DFT results

At the DFT (PBEsol) level, the (100) surface of NbW (Cmmm) (8.0 Å film) shows a specific surface energy of 3.54 J/m2.

At the DFT (PBE) level, a (0 1 0)-oriented surface of orthorhombic lithium cuprate (Immm, No. 71) (5.6 Å film) shows a specific surface energy of 0.59 J/m2.

According to PET-OMAD-S (machine-learned potential), a (0 1 0)-oriented surface of monoclinic ordered ZnS<sub>0.75</sub>Se<sub>0.25</sub> (Cm, No. 8) (9.6 Å film) has a specific surface energy of 0.41 J/m2.

At the DFT (PBE) level, a (11-20)-oriented surface of rhombohedral ZnInAlS<sub>4</sub> (zinc indium aluminum sulfide) (R3m, No. 160) (4.0 Å film) shows a specific surface energy of 0.23 J/m2.

According to PET-OMat-S (machine-learned potential), a (0 1 0)-oriented surface of orthorhombic Zr<sub>3</sub>RuW<sub>2</sub>Si<sub>3</sub> (zirconium ruthenium tungsten silicide) (Amm2, No. 38) (6.1 Å film) has a specific surface energy of 2.47 J/m2.

At the DFT (r2SCAN) level, a (11-20)-oriented surface of rhombohedral Zr<sub>2</sub>Hf<sub>2</sub>CN<sub>3</sub> (R3m, No. 160) (8.1 Å film) (remark: doubtful: it includes the strain energy of another functional's geometry) shows a specific surface energy of 3.09 J/m2.

According to SevenNet-0 (machine-learned potential), a (1 0 0)-oriented surface of orthorhombic ordered PtGe<sub>0.5</sub>Si<sub>0.5</sub> (Pmn2<sub>1</sub>, No. 31) (7.3 Å film) has a specific surface energy of 0.87 J/m2.

According to r²SCAN+SOC, a (1 0 0)-oriented surface of monoclinic Ag<sub>2</sub>CuSn intermetallic (P2<sub>1</sub>/m, No. 11) (14.6 Å film) (remark: doubtful: it includes the strain energy of another functional's geometry) has a specific surface energy of 0.68 J/m2.

At the DFT (r2SCAN) level, the (0001) surface of hcp Ir (P63/mmc) (20.0 Å film) (remark: doubtful: it includes the strain energy of another functional's geometry) shows a specific surface energy of 2.38 J/m2.

According to PET-OMat-S (machine-learned potential), a (0 1 0)-oriented surface of monoclinic BiSbSTe<sub>2</sub> (Pm, No. 6) (10.5 Å film) has a specific surface energy of 0.32 J/m2.

According to MACE-MPA-0+D3(BJ) (machine-learned potential), a (1 0 0)-oriented surface of orthorhombic hafnium germanate (Cmmm, No. 65) (12.9 Å film) has a specific surface energy of 1.00 J/m2.

At the DFT (PBEsol) level, a (11-20)-oriented surface of rhombohedral NbTaCN (R3m, No. 160) (9.4 Å film) shows a specific surface energy of 2.98 J/m2.

At the WC level, a (1 1 0)-oriented surface of B2 AlSc (16.6 Å film) (remark: doubtful: it includes the strain energy of another functional's geometry) shows a specific surface energy of 1.44 J/m2.

At the Stillinger-Weber (force field) level, the (100) surface of Cd2SSe (Pmn21) (8.4 Å film) shows a specific surface energy of 0.84 J/m2.

According to SCAN, a (1 0 0)-oriented surface of monoclinic Cd<sub>2</sub>Sn<sub>3</sub>O<sub>8</sub> (cadmium tin oxide) (C2/m, No. 12) (10.6 Å film) (remark: doubtful: it includes the strain energy of another functional's geometry) has a specific surface energy of 0.63 J/m2.

At the SevenNet-0 (machine-learned potential) level, a (11-20)-oriented surface of rhombohedral ordered ZnS<sub>0.5</sub>Te<sub>0.5</sub> (R3m, No. 160) (4.0 Å film) shows a specific surface energy of 0.12 J/m2.

At the MACE-MPA-0 (machine-learned potential) level, a (1 0 0)-oriented surface of orthorhombic NbWSi<sub>4</sub> (niobium tungsten silicide) (Cmmm, No. 65) (6.9 Å film) shows a specific surface energy of 1.83 J/m2.

According to rVV10, a (0001)-oriented surface of α-gallium oxide (4.5 Å film) (remark: doubtful: it includes the strain energy of another functional's geometry) has a specific surface energy of 1.43 J/m2.

At the r²SCAN+rVV10 level, a (10-10)-oriented surface of hexagonal molybdenum mononitride (P6<sub>3</sub>/mmc, No. 194) (12.4 Å film) (remark: doubtful: it includes the strain energy of another functional's geometry) shows a specific surface energy of 2.58 J/m2.

At the DFT (r2SCAN) level, a (0 1 0)-oriented surface of monoclinic HfMoAs<sub>4</sub> (hafnium molybdenum arsenide) (Cm, No. 8) (5.0 Å film) (remark: doubtful: it includes the strain energy of another functional's geometry) shows a specific surface energy of 1.57 J/m2.

At the MACE-MPA-0+D3(BJ) (machine-learned potential) level, a (0 1 0)-oriented surface of wurtzite-derived zinc silicon nitride (9.5 Å film) shows a specific surface energy of 2.54 J/m2.

At the PET-OMAD-S (machine-learned potential) level, a (0 0 1)-oriented surface of MnP-type tungsten phosphide (9.3 Å film) shows a specific surface energy of 2.36 J/m2.

At the DFT (r2SCAN) level, a (10-10)-oriented surface of hexagonal MoAl<sub>5</sub> intermetallic (P6<sub>3</sub>22, No. 182) (4.2 Å film) shows a specific surface energy of 2.00 J/m2.

According to WC, a (1 1 0)-oriented surface of antifluorite magnesium silicide (11.2 Å film) (remark: doubtful: it includes the strain energy of another functional's geometry) has a specific surface energy of 0.91 J/m2.

According to DFT (PBEsol), a (0 1 0)-oriented surface of orthorhombic dinickel germanide (5.7 Å film) has a specific surface energy of 1.85 J/m2.

According to MACE-MPA-0+D3(BJ) (machine-learned potential), a (0 0 1)-oriented surface of orthorhombic ordered ScTa<sub>0.5</sub>Nb<sub>0.5</sub>O<sub>4</sub> (Immm, No. 71) (3.4 Å film) has a specific surface energy of 1.17 J/m2.

At the EAM (force field) level, a (1 1 0)-oriented surface of tetra-auricupride (CuAu) (16.0 Å film) shows a specific surface energy of 1.34 J/m2.

At the PET-OMat-S (machine-learned potential) level, a (1 1 0)-oriented surface of monoclinic W<sub>5</sub>Mo<sub>2</sub> intermetallic (C2/m, No. 12) (8.6 Å film) shows a specific surface energy of 3.34 J/m2.

According to PET-MAD-S 1.6 (machine-learned potential), the (11-20) surface of ScCu2N2Cl (P-6m2) (4.8 Å film) has a specific surface energy of 0.82 J/m2.

At the MACE-MPA-0 (machine-learned potential) level, the (11-20) surface of LiInAsCl (R3m) (4.2 Å film) shows a specific surface energy of 0.37 J/m2.

According to MEAM (force field), the (111) surface of gamma′-Ni3Al (Pm-3m) (8.1 Å film) has a specific surface energy of 1.65 J/m2.

At the DFT (PBEsol) level, a (0 0 1)-oriented surface of orthorhombic indium(I) chloride (Cmcm, No. 63) (6.8 Å film) (remark: doubtful: it includes the strain energy of another functional's geometry) shows a specific surface energy of 0.18 J/m2.